DFT results

Task: estimate the r²SCAN+rVV10 result for monoclinic K2Al2Sb3 (space group P2_1/c, monoclinic).
Answer: mean electron mass 0.46 electron masses